Calculated properties

an Al dangling bond (backed by three N) near the interface of Si3N4 on the polar faces of Al0.25Ga0.75N, 0.7 Å into the Al0.25Ga0.75N from interface 1, the metal face, (0001), of Al0.25Ga0.75N against Si3N4, total charge +1, reaction: Al-H + H on an anion → bare Al + H2 by DFT (r2SCAN) (remark: one path at one site in one model; not checked against measurements) → reactant-state energy relative to the separated neutral dangling bond, H2 gas molecule and hole at the top of the Al0.25Ga0.75N valence band -3.24 eV, energy of the transition state measured from the separated neutral dangling bond, H2 gas molecule and hole at the top of the Al0.25Ga0.75N valence band -2.16 eV, product-state energy referenced to the neutral dangling bond alone, gaseous H2 and a hole at the valence band edge of Al0.25Ga0.75N -2.36 eV